H10 Mg1 O10 P2 (P1̄), Sb substitutional on P, 1 in 4
functional: HSE06+D3
a-axis lattice constant: 5.171 Å
lattice parameter b: 6.847 Å
length of lattice vector c: 7.042 Å
average nearest-neighbor distance at the 3-coordinate dopant site: 1.884 Å
relative change in volume per atom: 6.353 %

Ga1 Hg1 I1 Te1 (P3m1), 2D slab, 1 layer
functional: optB88-vdW
calculated minimum direct band gap: 1.781 eV

Cd6 Pb2 S3 Se5 (Cm), Te substitutional on S (site 2 of 3), 1 in 6
functional: PBEsol
a-axis lattice constant: 29.17 Å
lattice parameter b: 4.352 Å
length of lattice vector c: 7.665 Å
average nearest-neighbor distance at the 4-coordinate dopant site: 2.801 Å
relative change in volume per atom: 2.107 %

Ga1 Pd2 Rh1 Sc4 (R3̄m), (101̄0) face, 4.0 Å film
functional: MACE-MPA-0 (machine-learned potential)
surface energy per unit area: 1.3 J m⁻²